a-InGaZnO4 at a low density of 4.75 g/cm³, Zn atom (bonded to 4 O at 1.93 to 2.10 Å), quenched structure 8, no defects by HSE06 on r2SCAN geometries (remark: such values missed their lab check; a learned potential made the glass) → ⁶⁷Zn NMR quadrupolar coupling parameter C_Q 27.9 MHz